1. Y₄Mn₇Ge₆ [Im-3m]: r²SCAN V/N 18 Å^3/atom
2. KAlGeO₄ [P6₃]: r²SCAN V/N 15 Å^3/atom
3. Cs2LiRhBr6 [P-3m1]: r²SCAN+rVV10 V/N 30 Å^3/atom
4. MgNiAgIn [F-43m]: r²SCAN V/N 16 Å^3/atom
5. Rb₂NiPu₃O₁₂ [P-1]: r²SCAN+U V/N 17 Å^3/atom
6. Hf₁₀Ga₆N [P-31m]: r²SCAN V/N 18 Å^3/atom
7. C₁₃H₁₀BrNO₂ [P-1]: r²SCAN+rVV10 V/N 10 Å^3/atom
8. Ca₂Pd₅SnGe₂ [P4/mbm]: r²SCAN V/N 18 Å^3/atom